CsScBr₃ (P6₃/mmc, hexagonal) was studied in r2SCAN+rVV10, where its density equals 4.31 g/cm³, its energy above the lowest-energy combination of other phases equals -5 meV per atom and its cohesive energy per atom equals 3.83 eV per atom.